{"compound": "hydrogen-terminated Si0.5Ge0.5(100) (2×1 reconstruction, one hydrogen atom at each end of every dimer)", "system": "band of the symmetric Hf-N stretch of N bonded to two C and Hf (mixed with the rock of CH3 bonded to N; symmetric N-C stretch of CH3 bonded to N; one mode per cell) at the reacting site after the step Si-H* + Hf(NMe2)4 → Si-Hf(NMe2)3* + HNMe2, cell area 1.2 nm²", "method": "PBEsol", "remark": "not checked against measurements; one random arrangement of the alloy; the product may have lower forms", "infrared intensity (per cell, field normal to the surface) [km/mol]": 2.8}